Q: What does r2SCAN meta-GGA give for a Ta<sub>4</sub>CN<sub>3</sub>(21-30) slab (No. 187)?
A: The specific surface energy is 3.2 J m-2.

Q: What does r2SCAN meta-GGA give for MnPd7 (Fm-3m)?
A: The compression modulus is 175 GPa.